When InO₃Tl (R-3) is calculated with r2SCAN, the bulk modulus is 151 GPa. We ran r²SCAN+rVV10 on CuO₇P₂Pd (Cc) and found that its calculated band gap is 0.8 eV. When LuCu2O4 (I41/a) is calculated with r²SCAN+U, the formation energy is -1.9 eV per atom. We ran HSE06 on Ba4CoS5 (P21/m) and found that its formation energy is -2.0 eV per atom. When the H₄HgK₂Zn (101) surface (I-42m) is calculated with r2SCAN, the surface energy is 0.1 J/m². When Sr3ZrSe5 (Pnma) is calculated with r2SCAN, the magnetic moment is 0.0 μB per atom. When the AlNi₄Si₃ (01-12) surface (R3) (ISPIN = 1) is calculated with r2SCAN, the surface energy is 1.5 J/m². We ran r²SCAN+rVV10 on Cr₂OSe₄Si (P-1) and found that its volume is 21 Å³ per atom. We ran r²SCAN+U on Cu₃FeO₉Rh₄ (P-6m2) and found that its formation energy is -1.0 eV per atom. We ran r2SCAN on GeMo2N4 (Aea2) and found that its lead of parallel spins over the best other order is -176 meV per magnetic atom. When the CoInPdSc (001) surface (P4/nmm) is calculated with r2SCAN, the surface energy is 1.6 J/m². We ran r²SCAN+U on MoO₄Zr (I4₁/amd) and found that its shear modulus is 141 GPa and its Young's modulus is 360 GPa. When BiInO3 (P-1) is calculated with r2SCAN, the bulk modulus is 82 GPa. We ran HSE06 on Al₂N₆W₃ (P6₃22) and found that its calculated band gap is 1.2 eV. We ran r²SCAN+rVV10 on GaNbS₅W (Pm) and found that its formation energy is -1.0 eV per atom. When Cu₃Fe₈O₁₆Zn (P1) is calculated with r²SCAN+U, the calculated band gap is 0.9 eV. When Co₆Ga (R-3) is calculated with r2SCAN, the bulk modulus is 191 GPa. We ran r2SCAN on the (10-11) surface of Ti3Fe3GaGe2 (P-62m) and found that its surface energy is 2.0 J/m². When GeNiO₅Ru (Pnma) is calculated with r²SCAN+U, the density is 5.53 g/cm³ and the energy above competing phases is 144 meV/atom. We ran r2SCAN on Au₂TcTl₅ (P4/nmm) and found that its volume is 25 Å³ per atom. When Ni2HfZrS6 (P312) is calculated with r²SCAN+rVV10, the magnetic moment is 0.0 μB per atom. When the Fe₄HfP₂ (110) surface (P4₂/mnm) is calculated with r2SCAN, the surface energy is 1.9 J/m². We ran r²SCAN+U on Al₂Li₃MnNbO₇ (R3m) and found that its volume is 9 Å³ per atom. We ran r²SCAN+U+rVV10 on Al₂Cs₂LuNaO₄₆Si₁₄V₈ (P2) and found that its density is 3.29 g/cm³ and its energy above competing phases is 106 meV/atom. We ran r²SCAN+rVV10 on Al₂Te₅ (C2/m) and found that its formation energy is -0.4 eV per atom. When FO₄RuY₂ (I4/m) is calculated with r2SCAN, the density is 5.79 g/cm³, the cohesive energy is 6.40 eV/atom and the states at Fermi level is 0.274 per eV per atom. We ran r2SCAN on O₆SSr₃ (P-1) and found that its density is 4.38 g/cm³, its energy above competing phases is 66 meV/atom and its cohesive energy is 5.12 eV/atom. We ran r²SCAN+U on Mn₂O₅W (P-1) and found that its volume is 14 Å³ per atom. We ran r²SCAN+rVV10 on AgBi₂GaO₅ (P2₁) and found that its density is 8.19 g/cm³, its energy above competing phases is 111 meV/atom and its cohesive energy is 4.13 eV/atom. We ran r²SCAN+rVV10 on Ga₂MnP₄Zn₂ (R3m) and found that its volume is 19 Å³ per atom. When BMnRh (Pnma) is calculated with r2SCAN, the calculated band gap is 0.0 eV. When HfV2Co (R3m) is calculated with r2SCAN, the formation energy is -0.2 eV per atom.